Simulation summary

a regular Si-N bond near the interface of Si3N4 on Si(001), 0.5 Å into the Si from interface 1, total charge 0, reaction: among the atoms of Si-N + HF, a step that breaks F-H and forms Si-F and N-H / r2SCAN+rVV10 (remark: one path at one site in one model; a more direct path may be much lower; not checked against measurements) / energy of the transition state relative to the neutral site alone and HF in the gas: 0.32 eV
V_O defect in the interface region of Si4O5N2 on Si(001), 0.8 Å into the amorphous Si4O5N2 from interface 1, total charge 0, reaction: among the atoms of Si-Si + HF, a step that breaks F-H and forms Si-F and Si-H / HSE06 (remark: one path at one site in one model; a more direct path may be much lower; an end point may not be fully relaxed; may include a change elsewhere in the stack; more than one step, with one saddle converged; not checked against measurements) / energy of the transition state relative to the neutral site alone and HF in the gas: 0.59 eV